trigonal GePdTi (P31m, #157), Ta-for-Ti substitution, 1 out of 9 by optB88-vdW (remark: doubtful: it includes the strain energy of another functional's geometry) → substitutional energy 0.99 eV
Al5BN3As3 (P3m1), Se substituting for As (site 3 of 3), 1 in 12 by optB88-vdW (remark: doubtful: it includes the strain energy of another functional's geometry) → substitutional energy -0.36 eV
tetragonal AlPt$_3$ (P4/mbm, #127), Ga-for-Pt substitution (site 2 of 3), 1 out of 24 by PBEsol → substitutional energy -0.74 eV
tetragonal Ta$_5$W$_3$ (P4/mmm, #123), Pb-for-Ta substitution (site 3 of 3), 1 out of 20 by r2SCAN → substitutional energy 2.19 eV